DFT results

the gas-phase reaction Mg(tBu)2 → MgH(tBu) + Me2C=CH2 by PBE0-D3(BJ) => absolute wavenumber of the transition state's imaginary normal mode 874 cm-1, r‡(C···H), breaking 1.592 Å, r‡(Mg···C), breaking 2.221 Å, r‡(Mg···H), forming 1.807 Å
MoOF4 on B/Mo(110) at an B precoverage of 23.2 atoms/nm², 1.12 nm² cell by optB88-vdW//rev-vdW-DF2 (remark: the same calculation in rev-vdW-DF2 missed its lab check on clean surfaces) => binding energy to the surface (negative if bound) -0.56 eV
an O vacancy near the interface of amorphous Al2O3 on amorphous InGaZn4O7, 2.1 Å into the amorphous Al2O3 from interface 2, at a site bonded to 3 Al by TASK (remark: one site in one model; shallow levels aren't counted; a nearby site is lower; a lower state of another sort isn't counted; a lower structure may be missing) => stable defect charge from VBM to CBM of amorphous InGaZn4O7 2 e
Cu(111) under a methylated silica monolayer that faces it with 4 Si–H groups per Si8O12 cell, a model of a low-k dielectric by r2SCAN+rVV10 (remark: an idealized interface) => min. Cu–H distance, d_min 1.94 Å, min. Cu–O distance, d_min 3.76 Å, min. Cu–Si distance, d_min 3.37 Å, work function including the monolayer's own dipole 3.07 eV, Bader charge of the monolayer per cell -0.05 e